DFT results

Q: What does r2SCAN+U give for Nb2Mn2Ba4O11 (I4/mmm, #139)?
A: The lower of the donor d fraction at the top of the valence band and the acceptor d fraction at the bottom of the conduction band is 4 %.

Task: estimate the r2SCAN+U+rVV10 result for monoclinic MoMnSr2O6.
Answer: lower of the donor d fraction at the top of the valence band and the acceptor d fraction at the bottom of the conduction band 53 %